o-HfO2 in Pca21, H_i-Y_Hf complex, charge -1, spin 1/2, about C1 symmetry, nucleus: Hf with 7 O at 2.03 to 2.26 Å, 4.35 Å from the atom with the most spin
functional: hybrid DFT (HSE06)
remark: this charge is never the stable one; the electron may be partly the host's own; the isotropic part lacks core polarization
principal ¹⁷⁷Hf hyperfine value (smallest in size): 16.8 MHz
principal ¹⁷⁷Hf hyperfine value (middle in size): 17.1 MHz
principal ¹⁷⁷Hf hyperfine value (largest in size): 19.6 MHz